Crystal & Symmetry & System & Functional & Result \\
\hline
Ta$_{8}$Mo & I4/mmm & (100) surface plane, 14.7 Å film & HSE & electronic density of states near the Fermi level (within about 0.2 eV) 0.679 states/eV per atom \\
ZrPdIn$_{2}$ & P4/mmm & - & GGA-PBEsol & heat of formation -0.49 eV per atom \\